## gas-phase reaction Zr(GeH3)(NMe2)3 → Zr(NMe2)3 + GeH3
a collision-limit estimate on ωB97M-V//PBE0-D3(BJ) results
remark: not checked against measurements
upper bound on log10(k∞/s⁻¹) at 200 °C: -12.6
upper bound on log10(k∞/s⁻¹) at 300 °C: -7.2
upper bound on log10(k∞/s⁻¹) at 400 °C: -3.4

## CH3 adlayer on the N-terminated ε-TaN(10-11) surface, surface cell area 1.12 nm²
optB88-vdW//rev-vdW-DF2 results
remark: not checked against measurements; a forced packing, past saturation
integral adsorption energy per adsorbate at 11.6 nm⁻² (negative if bound): -1.80 eV
integral adsorption energy per adsorbate at 12.5 nm⁻² (negative if bound): -1.57 eV
integral adsorption energy per adsorbate at 13.4 nm⁻² (negative if bound): -1.30 eV

## orthorhombic NiSi (Pnma), Mg dissolved, rich conditions defined by equilibrium with the elemental solids or by vacancy formation energies falling to zero, other intermetallic or compound phases disregarded
RPBE on r²SCAN geometries results
remark: not checked against measurements
Q_int (equilibrium, Ni-rich, from the most stable site): 4.79 eV
Q_int (equilibrium, Si-rich, from the most stable site): 3.86 eV

## gas-phase reaction PH2(tBu) + H2O → PH(tBu)(OH) + H2
ωB97M-V//PBE0-D3(BJ) results
remark: not checked against measurements; the barrier from the reactants' complex may be much higher
apparent enthalpy barrier of the single step at 298 K, relative to infinitely separated reactants: 253.6 kJ/mol
single-step Gibbs energy of the transition state relative to separated reactants at 298 K and 1 bar: 299 kJ/mol
single-step Gibbs energy of the transition state relative to separated reactants at 500 K and 1 bar: 330 kJ/mol
single-step Gibbs energy of the transition state relative to separated reactants at 700 K and 1 bar: 361 kJ/mol

## gas-phase reaction PMe2F → PMe2 + F
a collision-limit estimate on CCSD(T)//PBE0-D3(BJ) results
remark: not checked against measurements
upper bound on log10(k∞/s⁻¹) at 200 °C: -37.4
upper bound on log10(k∞/s⁻¹) at 300 °C: -27.9
upper bound on log10(k∞/s⁻¹) at 400 °C: -21.2

## the gas-phase reaction HfEt4 → HfHEt3 + C2H4
ωB97M-V//PBE0-D3(BJ) results
remark: not checked against measurements; the saddle lies below the separated products
Δ‡H at 298 K (one step): 105.3 kJ/mol
Gibbs free energy of activation at 298 K and 1 bar (one step): 118 kJ/mol
Gibbs free energy of activation at 500 K and 1 bar (one step): 123 kJ/mol
Gibbs free energy of activation at 700 K and 1 bar (one step): 127 kJ/mol

## gaseous BiCl3⁺, doublet, cation of: bismuth trichloride
ωB97X-D3(BJ) results
harmonic vibrational frequency of mode 1 of 6 (ascending order): 97 cm-1
harmonic vibrational frequency of mode 2 of 6 (ascending order): 112 cm-1
harmonic vibrational frequency of mode 3 of 6 (ascending order): 212 cm-1
harmonic vibrational frequency of mode 4 of 6 (ascending order): 241 cm-1
harmonic vibrational frequency of mode 5 of 6 (ascending order): 352 cm-1
harmonic vibrational frequency of mode 6 of 6 (ascending order): 406 cm-1

## amorphous SiO2 slab bearing 4.1 OH per square nanometer of surface, band of the Si-O stretch of OH bonded to Si (mixed with the bend of OH bonded to Si; the higher in wavenumber of 2 such; one mode per cell) at the reacting site before the step O-H* + O-SiH3* → (O)2SiH2* + H2 (earlier: SiH3(NiPr2) binds at O-H and loses NiPr2 as HNiPr2), cell area 1.5 nm²
rev-vdW-DF2 results
remark: not checked against measurements; one small patch, and a learned potential made the glass
integrated IR absorption intensity per cell, polarised along the surface normal: 160 km/mol

## the gas-phase ion-pair formation e⁻ + MoCl5(NHtBu) → MoCl5⁻ + NHtBu⁺ (rearranged) + e⁻
PBE0-D3(BJ)//ωB97X-D3(BJ) results
remark: not checked against measurements; the neutral has a lower form
thermochemical threshold at 0 K: 2.20 eV

## Si at the coincidence interface of Ru(0001) with Ti-terminated TiN(111), one solute atom per 1.01 nm², matched at 16:13 surface cells, rotated by 13.9°, TiN strained by 0.3% and 0.3%
r²SCAN results
remark: not checked against measurements; an idealized interface, with no sites tried inside the TiN; the conductor would break within itself first
solute free-surface segregation energy, TiN fracture surface vs bulk Ru substitutional site (negative if favourable): 0.08 eV

## bare TiN(100), surface N atom (bonded to 5 Ti, and to Mo of the adsorbate; 0.1 Å below the adsorbate-free surface's top heavy atom) beside the adsorbed product of the step MoO2Cl* → MoO2* + Cl* (earlier: MoO2Cl2 dissociates at its bond to Cl), coverage 0.86 per nm²
r²SCAN on r²SCAN+rVV10 geometries results
remark: the product may have lower forms
initial-state Bader charge of N (no core hole): -1.63 e
Bader atomic charge q(N) in the core-hole final state, hole charge counted: -1.40 e

## amorphous mixed oxide of indium, gallium and zinc in the atomic proportions 1:1:4, Zn atom (bonded to 4 O; 3.78 Å from the defect) at an O vacancy holding one H (charge +1; as H on metal; the missing O was bonded to 1 Ga and 3 Zn; nearest metals Ga at 1.7 Å, Zn at 1.9 Å, Zn at 2.5 Å, Zn at 2.6 Å and Zn at 3.2 Å)
r²SCAN results
remark: such values missed their lab check; a learned potential made the glass; includes a lasting rearrangement of the glass
QCC C_Q for Zn-67: 11.6 MHz
EFG asymmetry parameter η: 0.45

## product complex for the gas-phase abstraction reaction IrF6 + SiCl3 → IrF5 + SiCl3F, triplet electronic state
ωB97X-D3(BJ) results
relative entropy at 298 K and 1 bar (vs. separated reactants): -148.7 J/(mol K)
length of the extra iridium-chlorine bond connecting the two reaction partners: 2.41 angstrom
Mayer bond order of the additional Ir–Cl bond between the two reactants: 0.45
net Hirshfeld charge on the first reactant moiety: -0.46 e
N_α − N_β on the first reactant fragment: 1.99

## amorphous Al2O3 with 7.2 OH per nm², reaction O-[C2H6ClSi]* + MoO2Cl2 → O-MoOCl2(O[C2H6ClSi])* at a full inhibitor layer of dichlorodimethylsilane (bound by SiMe2Cl2 + H* → SiC2H6Cl* + HCl; 3.6 per nm²), less one molecule per cell,, 1.11 nm² cell, gas at 10 Pa
transition-state theory on rev-vdW-DF2//r²SCAN+rVV10 results
remark: not checked against measurements; one patch of a glass that a learned potential made; the product can fall back, so it assumes a further step that takes 1 s; the slab has a lower form; with estimated vibrations
log10 of the net rate per site in s⁻¹ at 250 °C, for this reaction in the absence of competing ones: -6.3
log10 of the net rate per site in s⁻¹ at 400 °C, for this reaction in the absence of competing ones: -8.0
log10 of the net rate per site in s⁻¹ at 550 °C, for this reaction in the absence of competing ones: -9.1

## hydrogen-passivated Si0.5Ge0.5(100)-2×1 surface with a single H bonded to every dimer atom, etch step (*Ge)(*Si)SiF2 + HF(g) → (*Ge)SiF3 + *SiH (HF breaking the Si-Si back bond; once the site has reacted with 1 HF), at the Si that starts bonded to F at 1.60, F at 1.61, Si at 2.35 and Ge at 2.39 Å, whose 2.35 Å bond breaks, 1.22 nm² cell
rev-vdW-DF2//r²SCAN+rVV10 results
remark: r2SCAN+rVV10 missed its lab check on barriers; one random arrangement of the alloy
forward barrier from the adsorbed state: 1.44 eV
TS energy relative to isolated reactants: 1.19 eV
reverse activation barrier: 2.31 eV

## perovskite CaTiO3, (001) film at -2% biaxial strain, space group Pm, pseudocubic axes a ≤ b, single domain at 0 K and fixed strain
r²SCAN+rVV10 with PBEsol's Born charges and ε∞ results
remark: this method missed its lab check; functionals disagree over twofold along one direction; the cell is polar, so this may be a frozen ferroelectric's response; r2SCAN+rVV10 overestimates undoped CaTiO3's permittivity
mean zero-frequency dielectric permittivity ε(0): 73.2
through-thickness static relative permittivity: 73.5
static dielectric constant ε_0 in the a direction: 72.6
static permittivity in the b direction: 73.5
total (ionic + electronic) dielectric constant in the c direction: 73.5

## wurtzite AlN alloyed with In at 33.3% of the cation sites, unstressed, one Al32In16N48 SQS, uniform polarity inversion across the flat-layer hexagonal state
r²SCAN+rVV10 results
volume per cation site at the transition state: 22.82 Å3
c/a ratio at the saddle point: 1.312
calculated band gap E_g (at the transition state): 1.9 eV

## cubic Ge (Fd-3m), under uniaxial tension along [100], all other stress components relaxed
RPBE results
remark: not checked against measurements
engineering strain at the peak of the tensile stress–strain curve: 25 %

## amorphous InGaZnO4, Zn atom (neighbours O at 1.93, 1.99, 2.05 and 2.08 Å; H at 1.74 Å; nearest metal Zn at 3.09 Å; 1.74 Å from the defect) at an O vacancy holding two H (charge +1; as two H on metals; the missing O was bonded to 2 In, 1 Ga and 1 Zn; nearest metals In at 2.1 Å, Zn at 2.2 Å, Ga at 2.3 Å, In at 2.7 Å and Zn at 3.1 Å)
LAK on r²SCAN geometries results
remark: a learned potential made the glass; the structure isn't a minimum in HSE06; this form is never the stable one in HSE06
local s spin magnetization inside the PAW sphere: -0.012 electrons
p contribution to the atom's net spin in its projector augmented-wave (PAW) sphere: 0.000 electrons
on-site d spin population (PAW sphere): 0.086 electrons

## Hf(NMe2)4 adsorbed on hydroxylated hexagonal La2O3(0001), with 10.0 OH per nm², non-dissociative adsorption, θ = 0.83 nm⁻²
RPBE-D3//r²SCAN+rVV10 results
remark: not checked against measurements; one of several forms of this termination; the surface is metastable, as it has a lower form
energy of adsorption, negative when adsorption is favorable: -1.93 eV

## polar orthorhombic (Pca21) HfO2 with Y on 6.25% of the cation sites and compensating vacancies on 1.56% of the O sites, with the dopants filling adjacent cation planes in turn, normal to the polar phase's b axis, stress-free, Hf30Y2O63 cell
r²SCAN results
lattice parameter a: 5.263 angstrom
lattice parameter b: 5.046 angstrom
unit-cell edge c: 5.085 angstrom

## reaction Ir(acac)(CO)* → Ir(acac)* + CO* on Al/Ir-terminated IrAl(110), acac: acetylacetonate
optB88-vdW//rev-vdW-DF2 results
remark: this method puts whole depositions too far uphill
Δ_rE for separately adsorbed species: 0.15 eV

## dissociation step *SiH2(CH3)2 → *SiH2CH3 + *CH3 on the (111) facet of Cu
RPBE//rev-vdW-DF2 results
remark: only an estimate, as no saddle converged
TS energy vs. gas-phase reactant: 1.55 eV

## gas-phase TiHCl fragmenting into TiCl and atomic hydrogen
r²SCAN-D4//ωB97X-D3(BJ) results
remark: not checked against measurements
bond dissociation energy at 0 K: 2.68 eV

## surface reaction N2* → 2 N* over the Si-terminated (10-12) plane of NbSi2
harmonic transition-state theory on optB88-vdW//rev-vdW-DF2 results
remark: the same calculation in rev-vdW-DF2 missed its lab check on barriers
log10(k_1/s⁻¹), forward step, T = 200 °C: 6.1
log10(k_1/s⁻¹), forward step, T = 300 °C: 7.1
log10(k_1/s⁻¹), forward step, T = 400 °C: 7.7
log10 of the reaction probability per gas-surface collision at 300 °C: -4.8

## amorphous mixed oxide of indium, gallium and zinc in the atomic proportions 5:1:6, O atom (bonded to 2 In and 1 Ga; 3.99 Å from the defect) at an O vacancy holding two H (charge 0; as two H on metals; the missing O was bonded to 1 In and 3 Zn; nearest metals Zn at 1.9 Å, Zn at 1.9 Å, In at 2.1 Å, Zn at 2.2 Å and In at 3.6 Å)
r²SCAN results
remark: such values missed their lab check; a learned potential made the glass
C_Q(¹⁷O): 2.65 MHz
EFG asymmetry parameter η: 0.83

## CoSi2 (Fm-3m), Mg on Co's site
r²SCAN results
remark: not checked against measurements
formation energy above that of the most favorable Mg site, at the Co-rich extreme where the formation energy of a native defect falls to zero: 1.69 eV
formation energy above that of the most favorable Mg site, at the Si-rich extreme where the formation energy of a native defect falls to zero: 0.63 eV
relative formation energy of Mg (most stable site = 0) at chemical potentials midway between the two limits: 1.10 eV

## surface reaction Rh(CH2CHCH2)(CO)(a) → Rh(CH2CHCH2)(a) + CO(a) on Si-terminated MnP-structured RhSi(011) (axes b < a < c)
r²SCAN+rVV10//rev-vdW-DF2 results
remark: this method puts whole depositions too far uphill
Δ_rE for separately adsorbed species: 0.49 eV

## m-ZrO2(-111) hydroxylated with 4.5 bridging OH nm⁻², reaction O-[C3H9Si]* + Hf(NMe2)4 → O-Hf(NMe2)3* + [C3H9Si]NMe2 (Hf(NMe2)4 = tetrakis(dimethylamido)hafnium) at a full inhibitor layer of (dimethylamino)trimethylsilane (bound by SiMe3(NMe2) + H* → SiC3H9* + C2H7N; 3.0 per nm²), less one molecule per cell,, 1.33 nm² supercell
ωB97M-V//r²SCAN+rVV10 results
remark: not checked against measurements; the separated products may be too high
reaction energy to the fully separated products, referenced to the separated reactants: -0.53 eV

## β-Si3N4(0001) with 6.0 OH and 6.0 NH per nm², reaction O-H* + Hf(MeCp)2Me(OMe) → O-Hf(MeCp)2(OMe)* + CH4 (Hf(MeCp)2Me(OMe) = methoxo(methyl)bis(methylcyclopentadienyl)hafnium), 1.50 nm² cell, gas at 10 Pa
transition-state theory on ωB97M-V//r²SCAN+rVV10 results
remark: r2SCAN+rVV10 missed its lab check on sticking probabilities; a lower path may exist; the slab has a lower form; with estimated vibrations
activation energy for reaction out of the adsorbed state from the Arrhenius equation at 250 °C: 0.98 eV
log10 k_fwd (k_fwd in s⁻¹, adsorbed reactant) at 250 °C: 4.7
log10 of the backward rate constant (s⁻¹) at 250 °C: -11.3
log10 of the reactive uptake coefficient at 250 °C: -4.4

## gas-phase reaction MoOF4 + SiH(OSiH3)3 → Mo(Si(OSiH3)3)(OH)F4, second reactant: a molecular model of a hydride; surface modeled: silica
transition-state theory with Eckart tunneling on PW6B95-D3(BJ)//ωB97X-D3(BJ) results
remark: not checked against measurements
log₁₀[k_∞(100 °C)/(cm³ molec⁻¹ s⁻¹)]: -43.7
log₁₀[k_∞(200 °C)/(cm³ molec⁻¹ s⁻¹)]: -37.8
log₁₀[k_∞(300 °C)/(cm³ molec⁻¹ s⁻¹)]: -33.8
log₁₀[k_∞(400 °C)/(cm³ molec⁻¹ s⁻¹)]: -31.0

## Si-O bond breaking by H3PO4 in the water-solvated Si(CH3)(OH)2-OSiH3 cluster model of a low-permittivity organosilicate, explicit solvation by 3 further H2O, 1 mol dm⁻³ etchant, associative mechanism as an alternative to the lowest route found
LC-ωPBE-D3(BJ)/SMD//B3LYP-D4 results
remark: this method missed its lab check; a structure keeps a stray imaginary mode
effective activation Gibbs energy at 25 °C (maximum rise above the lowest preceding minimum, reactants included): 88.8 kJ/mol